Relaxed structures from a DFT study of the ligand transfer F* + HBr → Br* + HF, which hands Br to a top Mg atom (originally bonded to 5 F) on MgF2(110)

They can include metastable forms and reference structures, such as a clean host or a free molecule. Learned potentials proposed many of the starting structures, and made any amorphous part.

A slab (BrF96HMg48), relaxed in r2SCAN+rVV10 with the first 40 atoms held:
146
Lattice="13.0206 0 0 6.5103 12.1487 0 0 0 22.5" pbc="T T F"
F 0.002 -0.001 6
F 6.512 -0.001 6
F 6.512 3.036 6
F 13.023 3.036 6
F 6.512 6.074 6
F 13.022 6.073 6
F 6.512 9.111 6
F 13.022 9.111 6
Mg 6.51 1.518 7.135
Mg 13.02 1.518 7.135
Mg 6.51 4.555 7.135
Mg 13.02 4.555 7.135
Mg 6.51 7.592 7.135
Mg 13.02 7.592 7.135
Mg 6.51 10.629 7.135
Mg 13.02 10.629 7.135
F 2.028 1.517 7.167
F 4.482 1.518 7.162
F 8.538 1.517 7.167
F 10.992 1.518 7.162
F 4.481 4.555 7.162
F 8.538 4.554 7.167
F 10.992 4.554 7.162
F 15.048 4.555 7.167
F 4.481 7.592 7.163
F 8.538 7.591 7.167
F 10.992 7.591 7.162
F 15.048 7.592 7.167
F 8.538 10.629 7.167
F 10.992 10.629 7.162
F 15.048 10.629 7.167
F 17.503 10.629 7.162
Mg 3.255 -0.001 7.346
Mg 9.765 -0.001 7.346
Mg 3.255 3.036 7.346
Mg 9.765 3.036 7.346
Mg 3.255 6.074 7.346
Mg 9.765 6.073 7.346
Mg 9.765 9.11 7.346
Mg 16.275 9.111 7.346
F 6.503 0 8.55
F 6.505 3.04 8.546
F 13.015 3.036 8.55
F 6.506 9.107 8.546
F 13.015 9.111 8.549
F 19.525 12.147 8.549
F 6.505 6.073 8.55
F 13.015 6.073 8.55
F 9.776 0.001 9.257
F 3.27 3.048 9.261
F 9.771 3.036 9.26
F 3.274 6.073 9.271
F 9.77 6.073 9.258
F 9.771 9.111 9.26
F 16.291 9.099 9.261
F 9.776 12.146 9.257
Mg 0.004 0.001 10.533
F 1.3 1.515 10.517
Mg 3.257 1.517 10.523
F 5.217 1.516 10.538
F 7.814 1.513 10.511
Mg 9.769 1.518 10.534
F 11.724 1.519 10.542
Mg 6.517 3.029 10.517
Mg 13.027 3.037 10.532
F 7.813 4.554 10.522
Mg 9.771 4.553 10.53
F 11.724 4.553 10.538
F 14.321 4.554 10.527
Mg 6.519 6.073 10.525
Mg 13.027 6.073 10.534
F 7.813 7.592 10.522
Mg 9.771 7.593 10.53
F 11.724 7.593 10.538
F 14.321 7.593 10.527
Mg 6.517 9.117 10.516
Mg 13.027 9.11 10.532
F 7.815 10.634 10.511
Mg 9.769 10.629 10.534
F 11.724 10.628 10.542
F 14.321 10.632 10.516
Mg 16.278 10.629 10.523
F 18.238 10.631 10.537
Mg 13.024 12.145 10.534
Mg 3.258 4.563 10.568
F 5.225 4.557 10.568
F 5.225 7.59 10.568
Mg 16.279 7.583 10.568
F 9.76 0 11.806
F 3.243 3.012 11.799
F 9.751 3.04 11.813
F 9.758 6.073 11.806
F 16.253 6.073 11.849
F 9.751 9.106 11.813
F 16.264 9.134 11.799
F 9.76 12.146 11.806
F 6.532 0 12.52
F 6.576 3.009 12.496
F 13.029 3.029 12.515
F 6.599 6.073 12.533
F 13.014 6.073 12.513
F 6.577 9.138 12.496
F 13.029 9.118 12.514
F 6.533 12.146 12.519
Mg 3.265 0.002 13.719
Mg 3.269 3.038 13.711
Mg 9.776 3.036 13.726
F 4.535 4.53 13.735
Mg 9.805 6.073 13.713
F 4.535 7.618 13.733
Mg 9.775 9.111 13.726
Mg 16.289 9.108 13.711
Mg 16.286 12.145 13.718
Mg 6.524 4.519 13.841
Mg 3.259 6.074 13.828
Mg 6.524 7.629 13.84
F 2.041 1.515 13.917
F 4.499 1.517 13.888
Mg 6.522 1.509 13.939
F 8.55 1.52 13.932
F 11.002 1.515 13.888
Mg 13.032 1.52 13.935
F 11.003 4.548 13.89
F 15.055 4.527 13.878
F 8.543 4.578 13.943
Mg 13.042 4.551 13.927
F 8.543 7.569 13.944
F 11.003 7.599 13.89
Mg 13.042 7.595 13.927
F 15.055 7.619 13.877
Mg 6.522 10.638 13.938
F 8.55 10.627 13.931
F 11.002 10.632 13.888
Mg 13.032 10.627 13.935
F 15.061 10.632 13.917
F 17.52 10.629 13.887
F 6.503 3.063 15.046
F 6.503 9.085 15.045
F 0 0.002 15.074
F 13.005 3.037 15.068
F 6.4 6.075 15.092
F 13.02 6.073 15.056
F 13.007 9.11 15.068
F 13.019 12.145 15.075
H 5.282 6.077 15.844
Br 3.849 6.078 16.457

A slab (BrF95Mg48), relaxed in r2SCAN+rVV10 with the first 40 atoms held:
144
Lattice="13.0206 0 0 6.5103 12.1487 0 0 0 22.5" pbc="T T F"
F 0.002 -0.001 6
F 6.512 -0.001 6
F 6.512 3.036 6
F 13.023 3.036 6
F 6.512 6.074 6
F 13.022 6.073 6
F 6.512 9.111 6
F 13.022 9.111 6
Mg 6.51 1.518 7.135
Mg 13.02 1.518 7.135
Mg 6.51 4.555 7.135
Mg 13.02 4.555 7.135
Mg 6.51 7.592 7.135
Mg 13.02 7.592 7.135
Mg 6.51 10.629 7.135
Mg 13.02 10.629 7.135
F 2.028 1.517 7.167
F 4.482 1.518 7.162
F 8.538 1.517 7.167
F 10.992 1.518 7.162
F 4.481 4.555 7.162
F 8.538 4.554 7.167
F 10.992 4.554 7.162
F 15.048 4.555 7.167
F 4.481 7.592 7.163
F 8.538 7.591 7.167
F 10.992 7.591 7.162
F 15.048 7.592 7.167
F 8.538 10.629 7.167
F 10.992 10.629 7.162
F 15.048 10.629 7.167
F 17.503 10.629 7.162
Mg 3.255 -0.001 7.346
Mg 9.765 -0.001 7.346
Mg 3.255 3.036 7.346
Mg 9.765 3.036 7.346
Mg 3.255 6.074 7.346
Mg 9.765 6.073 7.346
Mg 9.765 9.11 7.346
Mg 16.275 9.111 7.346
F 6.508 0 8.548
F 6.508 3.036 8.549
F 6.508 6.073 8.548
F 6.509 9.112 8.545
F 13.019 9.11 8.546
F 13.019 0.004 8.551
F 13.019 3.036 8.569
F 13.018 6.068 8.551
F 3.246 0.004 9.259
F 9.776 0.005 9.259
F 3.245 3.036 9.262
F 9.776 3.036 9.262
F 9.776 6.068 9.259
F 16.266 6.068 9.259
F 9.766 9.11 9.256
F 16.276 9.111 9.256
Mg 6.509 0.002 10.531
Mg 3.255 1.519 10.54
F 5.21 1.52 10.529
F 7.809 1.519 10.528
Mg 9.765 1.519 10.54
Mg 6.51 3.036 10.534
Mg 3.255 4.553 10.54
F 5.21 4.553 10.529
F 7.809 4.553 10.528
Mg 9.765 4.553 10.54
Mg 6.509 6.07 10.531
Mg 13.02 6.078 10.528
F 5.211 7.588 10.523
F 7.809 7.588 10.522
Mg 9.765 7.591 10.529
F 11.722 7.596 10.527
F 14.318 7.595 10.525
Mg 16.275 7.592 10.529
Mg 6.51 9.106 10.524
Mg 13.02 9.116 10.524
F 7.808 10.626 10.525
Mg 9.765 10.629 10.529
F 11.721 10.633 10.523
F 14.319 10.633 10.522
Mg 16.275 10.63 10.529
F 18.232 10.625 10.527
Mg 6.509 12.144 10.528
F 1.294 1.523 10.565
F 11.726 1.523 10.566
Mg 13.02 3.036 10.572
F 11.726 4.549 10.566
F 14.314 4.55 10.565
F 3.26 3.036 11.814
F 9.755 3.036 11.815
F 3.264 6.077 11.803
F 9.757 6.078 11.803
F 9.763 9.111 11.8
F 16.274 9.111 11.8
F 9.775 12.144 11.803
F 16.267 12.143 11.803
F 6.508 0.01 12.514
F 6.511 3.036 12.517
F 6.508 6.062 12.514
F 13.018 6.101 12.504
F 6.511 9.087 12.503
F 13.021 9.135 12.503
F 6.508 12.12 12.504
F 13.021 3.036 12.628
Mg 3.234 3.036 13.733
Mg 9.778 3.036 13.735
Mg 3.258 6.079 13.717
Mg 9.765 6.079 13.717
Mg 9.762 9.111 13.713
Mg 16.273 9.11 13.713
Mg 9.769 12.142 13.717
Mg 16.275 12.142 13.717
Mg 13.019 1.437 13.929
F 2.013 1.499 13.854
F 4.471 1.522 13.912
Mg 6.509 1.525 13.936
F 8.547 1.518 13.912
F 11.005 1.501 13.854
Mg 6.509 4.547 13.936
F 4.471 4.55 13.912
F 8.547 4.554 13.912
F 11.005 4.571 13.854
Mg 13.019 4.635 13.93
F 15.034 4.574 13.854
F 4.482 7.592 13.895
Mg 6.509 7.571 13.928
F 8.536 7.59 13.895
F 10.991 7.603 13.878
Mg 13.019 7.641 13.906
F 15.048 7.6 13.879
Mg 6.509 10.579 13.906
F 8.537 10.621 13.879
F 10.993 10.629 13.895
F 15.047 10.631 13.895
F 17.502 10.618 13.878
Mg 13.02 10.65 13.928
F 6.505 0.009 15.068
F 6.516 3.036 15.072
F 6.505 6.063 15.068
F 13.015 6.153 15.05
F 6.512 9.083 15.059
F 13.023 9.138 15.059
F 6.505 12.068 15.05
Br 13.02 3.036 15.928

A slab (BrF96HMg48), relaxed in r2SCAN+rVV10 with the first 40 atoms held:
146
Lattice="13.0206 0 0 6.5103 12.1487 0 0 0 22.5" pbc="T T F"
F 0.002 -0.001 6
F 6.512 -0.001 6
F 6.512 3.036 6
F 13.023 3.036 6
F 6.512 6.074 6
F 13.022 6.073 6
F 6.512 9.111 6
F 13.022 9.111 6
Mg 6.51 1.518 7.135
Mg 13.02 1.518 7.135
Mg 6.51 4.555 7.135
Mg 13.02 4.555 7.135
Mg 6.51 7.592 7.135
Mg 13.02 7.592 7.135
Mg 6.51 10.629 7.135
Mg 13.02 10.629 7.135
F 2.028 1.517 7.167
F 4.482 1.518 7.162
F 8.538 1.517 7.167
F 10.992 1.518 7.162
F 4.481 4.555 7.162
F 8.538 4.554 7.167
F 10.992 4.554 7.162
F 15.048 4.555 7.167
F 4.481 7.592 7.163
F 8.538 7.591 7.167
F 10.992 7.591 7.162
F 15.048 7.592 7.167
F 8.538 10.629 7.167
F 10.992 10.629 7.162
F 15.048 10.629 7.167
F 17.503 10.629 7.162
Mg 3.255 -0.001 7.346
Mg 9.765 -0.001 7.346
Mg 3.255 3.036 7.346
Mg 9.765 3.036 7.346
Mg 3.255 6.074 7.346
Mg 9.765 6.073 7.346
Mg 9.765 9.11 7.346
Mg 16.275 9.111 7.346
F 6.515 0 8.549
F 6.515 3.037 8.549
F 6.518 6.074 8.546
F 13.027 6.067 8.548
F 6.514 9.115 8.541
F 13.026 9.11 8.545
F 0.002 0.004 8.55
F 13.022 3.034 8.564
F 3.223 0.004 9.272
F 9.764 0.005 9.259
F 3.227 3.024 9.263
F 9.764 3.036 9.262
F 9.76 6.063 9.256
F 16.25 6.072 9.256
F 9.746 9.122 9.257
F 16.264 9.112 9.257
Mg 6.497 0.003 10.534
F 5.206 1.52 10.514
F 7.803 1.52 10.544
Mg 9.756 1.52 10.536
F 11.718 1.524 10.546
Mg 6.497 3.036 10.533
F 7.805 4.55 10.546
Mg 3.252 4.555 10.528
F 5.208 4.558 10.502
Mg 9.76 4.551 10.54
F 11.719 4.554 10.538
Mg 6.504 6.069 10.529
Mg 13.015 6.08 10.524
F 5.204 7.583 10.49
F 7.803 7.587 10.535
Mg 9.763 7.589 10.515
F 11.72 7.59 10.497
F 14.314 7.6 10.544
Mg 16.271 7.595 10.53
Mg 6.498 9.099 10.508
Mg 13.008 9.117 10.524
F 11.717 10.633 10.507
F 14.313 10.633 10.539
Mg 16.267 10.63 10.527
F 18.224 10.626 10.504
Mg 19.517 12.144 10.519
F 1.278 1.52 10.6
Mg 3.249 1.51 10.575
Mg 13.01 3.042 10.555
F 14.308 4.551 10.575
F 7.793 10.627 10.566
Mg 9.759 10.638 10.564
F 9.778 3.032 11.82
F 3.292 3.061 11.802
F 3.277 6.082 11.799
F 9.769 6.074 11.801
F 9.801 9.082 11.784
F 16.297 9.118 11.807
F 9.806 12.143 11.847
F 16.28 12.145 11.805
F 6.482 0.01 12.516
F 6.472 3.04 12.518
F 6.47 6.063 12.515
F 12.977 6.105 12.502
F 6.414 9.058 12.481
F 12.98 9.131 12.504
F 19.413 12.119 12.514
F 12.931 3.063 12.603
F 1.951 1.546 13.643
Mg 3.213 3.038 13.718
Mg 9.759 3.036 13.737
Mg 9.747 6.078 13.715
Mg 16.262 6.081 13.711
Mg 9.751 9.106 13.692
Mg 16.263 9.115 13.721
F 8.474 10.563 13.654
Mg 16.222 12.145 13.714
Mg 13.002 1.47 13.85
F 15.009 4.581 13.804
F 15.032 7.603 13.849
Mg 6.49 10.554 13.82
Mg 9.721 12.141 13.829
F 4.438 1.539 13.944
Mg 6.467 1.527 13.939
F 8.523 1.53 13.883
F 10.99 1.478 13.927
Mg 6.487 4.547 13.937
F 4.448 4.558 13.94
F 8.528 4.554 13.883
F 10.985 4.565 13.909
Mg 13.002 4.645 13.917
F 4.464 7.596 13.939
Mg 6.492 7.567 13.93
F 8.514 7.588 13.864
F 10.974 7.593 13.908
Mg 13.003 7.642 13.909
F 10.961 10.611 13.931
Mg 12.983 10.648 13.931
F 15.026 10.622 13.866
F 17.491 10.652 13.951
F 6.523 9.112 15.036
F 6.528 0.01 15.064
F 6.524 3.039 15.073
F 6.514 6.064 15.072
F 13.028 6.147 15.052
F 13.04 9.135 15.062
F 6.733 12.059 15.052
H 8.026 12.104 15.603
F 9.017 12.125 15.721
Br 13.112 2.994 15.896

A slab (BrF96HMg48), relaxed in r2SCAN+rVV10 with the first 40 atoms held:
146
Lattice="13.0206 0 0 6.5103 12.1487 0 0 0 22.5" pbc="T T F"
F 0.002 -0.001 6
F 6.512 -0.001 6
F 6.512 3.036 6
F 13.023 3.036 6
F 6.512 6.074 6
F 13.022 6.073 6
F 6.512 9.111 6
F 13.022 9.111 6
Mg 6.51 1.518 7.135
Mg 13.02 1.518 7.135
Mg 6.51 4.555 7.135
Mg 13.02 4.555 7.135
Mg 6.51 7.592 7.135
Mg 13.02 7.592 7.135
Mg 6.51 10.629 7.135
Mg 13.02 10.629 7.135
F 2.028 1.517 7.167
F 4.482 1.518 7.162
F 8.538 1.517 7.167
F 10.992 1.518 7.162
F 4.481 4.555 7.162
F 8.538 4.554 7.167
F 10.992 4.554 7.162
F 15.048 4.555 7.167
F 4.481 7.592 7.163
F 8.538 7.591 7.167
F 10.992 7.591 7.162
F 15.048 7.592 7.167
F 8.538 10.629 7.167
F 10.992 10.629 7.162
F 15.048 10.629 7.167
F 17.503 10.629 7.162
Mg 3.255 -0.001 7.346
Mg 9.765 -0.001 7.346
Mg 3.255 3.036 7.346
Mg 9.765 3.036 7.346
Mg 3.255 6.074 7.346
Mg 9.765 6.073 7.346
Mg 9.765 9.11 7.346
Mg 16.275 9.111 7.346
F 6.499 0.003 8.544
F 13.013 0.004 8.549
F 6.496 3.036 8.549
F 6.499 6.069 8.544
F 13.012 6.068 8.549
F 6.49 9.111 8.543
F 13 9.11 8.544
F 13.01 3.036 8.567
F 3.276 0.018 9.262
F 9.8 0.009 9.258
F 3.282 3.036 9.275
F 9.804 3.036 9.267
F 3.276 6.055 9.262
F 9.8 6.063 9.258
F 9.797 9.114 9.252
F 16.307 9.107 9.252
F 1.307 1.526 10.534
F 7.822 1.522 10.493
Mg 6.532 3.036 10.524
F 7.822 4.55 10.493
F 14.327 4.546 10.533
Mg 6.536 6.075 10.516
Mg 13.044 6.079 10.522
F 7.818 7.602 10.471
Mg 9.772 7.596 10.519
F 14.328 7.605 10.48
Mg 16.283 7.588 10.521
Mg 6.516 9.107 10.522
Mg 13.027 9.113 10.522
F 7.818 10.616 10.481
Mg 9.772 10.633 10.521
F 14.328 10.619 10.471
Mg 16.282 10.625 10.518
Mg 6.534 12.141 10.522
Mg 13.046 12.146 10.516
Mg 3.269 1.529 10.571
F 5.233 1.52 10.584
Mg 9.78 1.521 10.553
F 11.743 1.519 10.599
Mg 13.039 3.036 10.566
Mg 3.269 4.543 10.572
F 5.233 4.552 10.585
Mg 9.78 4.551 10.553
F 11.743 4.553 10.598
F 5.222 7.581 10.554
F 11.732 7.589 10.556
F 11.733 10.64 10.554
F 18.242 10.632 10.556
F 9.738 3.036 11.832
F 9.695 6.096 11.79
F 16.232 6.092 11.799
F 9.754 9.113 11.796
F 16.265 9.108 11.796
F 9.722 12.129 11.799
F 16.206 12.125 11.79
F 3.225 3.036 11.863
F 6.649 3.036 12.532
F 6.649 6.085 12.497
F 13.137 6.12 12.495
F 6.568 9.086 12.506
F 13.079 9.135 12.505
F 6.627 12.101 12.495
F 13.159 12.136 12.496
F 13.11 3.036 12.627
F 11.062 1.419 13.63
F 11.062 4.653 13.63
Mg 3.271 0.001 13.708
F 4.564 1.46 13.684
F 4.565 4.612 13.683
Mg 3.271 6.071 13.709
Mg 9.77 6.088 13.699
Mg 9.807 9.117 13.708
Mg 16.317 9.104 13.708
Mg 16.28 12.132 13.698
Mg 3.335 3.036 13.843
Mg 9.949 3.036 13.768
F 4.522 7.577 13.849
F 11.025 7.599 13.829
F 11.032 10.644 13.849
F 17.535 10.623 13.829
Mg 13.057 1.426 13.895
Mg 6.576 1.498 13.852
Mg 6.575 4.574 13.852
Mg 13.058 4.646 13.895
Mg 6.543 7.576 13.932
Mg 13.055 7.64 13.908
F 15.086 7.609 13.934
Mg 6.544 10.581 13.908
F 8.576 10.612 13.933
Mg 13.052 10.645 13.931
F 15.079 10.615 13.95
F 2.058 1.518 13.98
F 8.615 1.564 14.017
F 8.615 4.508 14.017
F 15.078 4.555 13.98
F 8.569 7.606 13.951
F 6.524 0.037 15.047
F 6.524 6.035 15.047
F 13.027 6.141 15.044
F 6.519 12.08 15.044
F 6.304 3.036 15.08
F 6.487 9.084 15.065
F 12.998 9.137 15.065
H 5.018 3.036 15.612
F 4.025 3.036 15.741
Br 12.442 3.036 15.838
